Computed values

## (001)-oriented TiO₂/HfO₂ superlattice in the rutile structure, 1 and 1 cation planes in turn, stress-free, space group Cmm2, the ideal rutile cell's axes a ≤ b
r2SCAN+rVV10 results
remark: not checked against measurements
a: 4.699 Å
lattice parameter b: 4.699 Å
c-axis lattice constant: 3.125 Å
volume per formula unit: 34.49 Å³
largest cell-angle deviation Δθ_max from 90°: 1.2 degrees